DFT (PBEsol) run on ZnMgO₂ [P6̄m2, hexagonal], (0001)-plane biaxial strain: -3% finished: out-of-plane strain ε⊥ for the (0001) orientation = 2.999 %